Within PBEsol on r2SCAN+rVV10 geometries, a free-standing (011) film of 8 cation layers cut from polar orthorhombic (Pca21) Hf0.5Zr0.5O2 (polar axis c, Hf and Zr in alternate planes, with 2 × (F⁻ added on the positive face and O replaced by F on the negative face) per 37 Å² cell, faces named by its polarization as cut) (remark: not checked against measurements) is found to have a polymorph energy of the bulk from which the slab was cut, measured from the monoclinic (P21/c) bulk of 55.2 meV per cation.
Gold incorporated on the aluminum sublattice in L12 Al₃Sc was studied in RPBE (remark: not checked against measurements), where its trace of the relaxation volume tensor equals 1.2 Å³, its (dE_f/dε_∥)_min over orientations, (001) biaxial strain, tension positive equals -30 meV/%, its maximum dE_f/dε over defect orientations for biaxial tensile strain in the (001) plane equals 0 meV/%, its dE_f/dε for uniaxial stress ∥ [100] (ε > 0 in tension, min. over orientations) equals -12 meV/% and its strain derivative of the defect formation energy for uniaxial stress along [100] (tensile strain positive), maximum over defect orientations equals 13 meV/%.
Within ωB97M-V//ωB97X-D3(BJ), the reactant complex of the gas-phase reaction HfCpCl3 + SiH3OSiOSiH3 → Hf(SiCl(OSiH3)2)CpCl2 (singlet; second reactant: a molecular model of a twofold Si, which is a silylene; surface modeled: silica) (remark: not checked against measurements) is found to have a ΔH_298 with respect to the isolated reactants of -57.5 kJ mol⁻¹.
Within PBE0-D3(BJ)//ωB97X-D3(BJ), the gas-phase dissociation SnH(NMe2) → Sn(NMe2) + H (remark: not checked against measurements) is found to have a bond dissociation energy at 0 K of 2.61 eV.
Within r2SCAN, ruthenium interstitial in amorphous Zr₂Al₂O₇ (charge state q = +3, lowest-energy site per supercell, averaged over supercells) (remark: a learned potential made the glass) is found to have an atoms-in-molecules (AIM) charge on Ru of 1.48 e and a net magnetic moment (spin) of 1 μB.
Within B2GP-PLYP-D3(BJ)//ωB97X-D3(BJ), the gas-phase dissociation CoCp(CO)(PH3) → Co(CO)(PH3) + Cp (remark: not checked against measurements; spin-contaminated) is found to have a bond dissociation energy at 0 K of 3.73 eV.
Within LAK on r2SCAN geometries, a Zn atom (bonded to 4 O; 3.96 Å from the defect) at an O vacancy holding one H (charge +1; as H on metal; the missing O was bonded to 2 In and 1 Zn; nearest metals In at 1.7 Å, In at 2.4 Å, Ga at 3.1 Å, Zn at 3.3 Å and In at 3.6 Å) in low-density amorphous InGaZnO₄ (4.75 g/cm³) (remark: such values missed their lab check; a learned potential made the glass) is found to have a C_Q(⁶⁷Zn) of 33.8 MHz.
the gas-phase reaction Al(CH3)2Cl → Al(CH3)Cl + CH3 was studied in a collision-limit estimate on ωB97M(2)//PBE0-D3(BJ) with Lindemann falloff (remark: not checked against measurements), where its log10 of an upper bound on the rate constant in s⁻¹ at 300 °C, in 100 Pa of N₂ equals -14.4.
Within r2SCAN+rVV10, monoclinic (P21/c) Hf0.5Zr0.5O2 with Mg on 3.12% of the cation sites and W on 3.12% of the cation sites (stress-free, one quasi-random Hf15Zr15MgWO64 cell) is found to have an effective coordination of W atoms of 6.3, an average bond length of W of 1.972 Å, an effective coordination of O atoms of 3.4 and an average bond length of O of 2.124 Å.
Within HSE06 (partly with r2SCAN force constants) + T-matrix and Boltzmann transport, an interstitial silicon atom in diamond-cubic Ge (net charge +2 per defect, number density 1 x 10^20/cm^3, scattering by free charge carriers excluded) (remark: the same calculation in r2SCAN missed its lab check on dopants that give free carriers; from a small supercell, whose images affect the defect strongly) is found to have a lattice thermal conductivity κ_L at 300 K with the defect modeled as a massless force-constant perturbation of 48.3 W/m·K.
Within ωB97M-V//ωB97X-D3(BJ), gaseous WF2Cl3⁻ (triplet, anion of: trichlorodifluorotungsten) (remark: the singlet is spin-contaminated, so the true gap is probably about twice this) is found to have a S–T gap E_singlet − E_triplet (without ZPVE) of 0.28 eV.
Within r2SCAN, an O atom (bonded to 1 In and 2 Ga; 3.39 Å from the defect) at an O vacancy (charge +2; the missing O was bonded to 2 In and 2 Ga; nearest metals Ga at 2.0 Å, In at 2.4 Å, In at 3.0 Å, Ga at 3.1 Å and In at 3.3 Å) in amorphous In-Ga oxide (In:Ga = 1:5) (remark: not checked against measurements; a learned potential made the glass; includes a lasting rearrangement of the glass; without the cell's charged background, about 0.2 eV higher per unit of positive charge; with the core hole its sign may differ) is found to have an initial-state O 1s core-level shift (CLS) from the mean O binding energy in the defect-free film of 0.09 eV and a ΔE_B(O 1s, initial state) with respect to the same site in the defect-free cell of 0.39 eV.
Within RPBE//rev-vdW-DF2, the reaction Al(N(CH3)2)2(Cp)* → Al(N(CH3)2)(Cp)* + N(CH3)2* on Al-terminated RuAl(100) (remark: this method puts whole depositions too far uphill) is found to have a ΔE_rxn (species adsorbed separately) of 0.13 eV.
Within B2GP-PLYP-D3(BJ)//ωB97X-D3(BJ), the formation of the SbOF₂⁺/F⁻ ion pair in electron collisions with free SbOF₃ molecules (remark: not checked against measurements; a ground state's spin is unsure) is found to have an E_th (thermochemical, 0 K) of 11.47 eV.
An interstitial silicon atom in diamond (C) (1×10^20 uncharged defects per cm³, each with 2 unpaired electrons) was studied in HSE06 (partly with r2SCAN force constants) + T-matrix and Boltzmann transport (remark: the same calculation in r2SCAN missed its lab check; leaves out scattering by the defect's spin or reorientation; from a small supercell, whose images affect the defect strongly), where its mean phonon scattering rate at 4 THz due solely to defect-induced IFC changes equals 0.67 ns⁻¹, its mean phonon scattering rate at 6 THz due solely to defect-induced IFC changes equals 4.0 ns⁻¹, its mean phonon scattering rate at 8 THz due solely to defect-induced IFC changes equals 82 ns⁻¹, its mean phonon scattering rate at 12 THz due solely to defect-induced IFC changes equals 110 ns⁻¹, its mean phonon scattering rate at 16 THz due solely to defect-induced IFC changes equals 200 ns⁻¹ and its mean phonon scattering rate at 24 THz due solely to defect-induced IFC changes equals 140 ns⁻¹.
An O atom (bonded to 3 In and 1 Ga at 1.89 to 2.32 Å) in amorphous In-Ga-Zn oxide (In:Ga:Zn = 3:1:2) (defect-free, quenched sample 6) was studied in LAK on r2SCAN geometries (remark: such values missed their lab check; a learned potential made the glass), where its ¹⁷O C_Q equals 1.51 MHz.
Within ωB97M-V/SMD//B3LYP-D4, HF-induced splitting of NbO(OH)₂-ONbO(OH)₂ (Nb₂O₅ model cluster) at its Nb–O bond with H₃O⁺ as co-reactant under aqueous conditions (microsolvated by 3 additional H2O, c(preassociated etchant) = 1 mol/L, entering ligand first adds to the metal center) (remark: this method missed its lab check; the metal has fewer neighbors than in many solids, so may react far more easily than its film; the metal may hold too few waters; ωB97M-V's barriers on metals are below measured ones; forms with a further bridge, which can be much lower, were left out) is found to have a contribution of the gas-phase electronic energy to Δ‡G at T = 25 °C of 92.7 kJ mol⁻¹, a ΔΔG‡_solv (continuum model, 25 °C) of -45.7 kJ mol⁻¹, a zero-point vibrational energy (ZPVE) contribution to the Gibbs energy of activation at 25 °C of -8.4 kJ mol⁻¹, a thermal enthalpy contribution to ΔG‡ at 25 °C of 2.3 kJ mol⁻¹ and a −TΔ‡S (25 °C) of -7.5 kJ mol⁻¹.
A surface F atom (bonded to Al, and to In of the adsorbate; 0.1 Å below the adsorbate-free surface's top heavy atom; one of 2 alike) beside reacted InMe3 (split into C2H6In (on F) and CH3 (on Al)) on a-Al₂O₃ (7.2 F/nm²) (θ = 0.90 nm⁻²) was studied in PBEsol ΔSCF on r2SCAN+rVV10 geometries (remark: its lab check passed, but had no case like this; one small patch, and a learned potential made the glass; the surface is metastable, as it has a lower form; other products may be lower), where its BE(F 1s) relative to E_vac of the surface prior to adsorption (single-line experimental calibration) equals 692.49 eV.
Within B2GP-PLYP-D3(BJ)//ωB97X-D3(BJ), the BCl₂ + O⁺ + 2e⁻ channel in the electron ionization of gas-phase BOCl₂ (remark: not checked against measurements) is found to have an E_th (thermochemical, 0 K) of 19.34 eV.
Within r2SCAN+rVV10, As substituting for Si at the coincidence interface of C54 TiSi2(001) with two sheets of graphene (substituting for Si 2.0 Å from the interface plane, one solute atom per 0.59 nm², matched at 1:4 surface cells, rotated by 0.1°, graphene strained by -2.8% and -3.4%, with a the shortest axis and c the longest) (remark: not checked against measurements; an idealized interface, with no sites tried inside the graphene) is found to have a segregation energy from substitutional solution in the TiSi₂ bulk (negative when the solute is bound) of -0.05 eV.
Within DD-PBE0 on HSE06 geometries, a hafnium vacancy in zircon-type HfSiO₄ (charge +2, spin 1, about C2 symmetry, nucleus: Si with 4 O at 1.62 to 1.63 Å, 3.38 Å from the atom with the most spin) (remark: the state is in doubt; the isotropic part lacks core polarization) is found to have an A_iso(²⁹Si) of 1.60 MHz and an A_dip(²⁹Si) (A∥ = A_iso + 2A_dip) of -0.30 MHz.
Within HSE06 on r2SCAN geometries, a Zn atom (neighbours O at 1.86, 1.87 and 2.02 Å; nearest metal Zn at 2.79 Å; 1.94 Å from the defect) at an O vacancy (charge +1; the missing O was bonded to 1 Ga and 2 Zn; nearest metals Ga at 1.6 Å, Zn at 1.9 Å, Zn at 1.9 Å, Zn at 3.4 Å and Zn at 3.5 Å) in amorphous Ga-Zn oxide (Ga:Zn = 1:1) (remark: a learned potential made the glass; this form is never the stable one in HSE06) is found to have a N_s↑ − N_s↓ in the atom's PAW sphere of 0.011 electrons, a p-orbital spin population in the atom's PAW sphere of 0.021 electrons and an on-site d spin population (PAW sphere) of 0.014 electrons.
Within rev-vdW-DF2, the surface reaction CO₂(a) → CO(a) + O(a) on Ru(0001) at a pre-existing CO coverage of 9.8 nm⁻² (A = 1.02 nm²) (remark: this method missed its lab check on clean surfaces' barriers; the barrier may be too high, as the path starts above the reactants' lowest state; it binds differently on the clean surface) is found to have a difference in gas-referenced transition-state energy between the covered and clean surfaces (covered − clean) of 0.46 eV.
Within rev-vdW-DF2//r2SCAN+rVV10, the reaction OH* + aniline → NHPh* + H2O on non-crystalline SiO₂ with 4.1 surface OH groups per square nanometer (supercell area of 1.45 nm²) (remark: not checked against measurements; one patch of a glass that a learned potential made; the slab has a lower form) is found to have a ΔE_r for non-interacting reactants going to non-interacting products of 0.47 eV.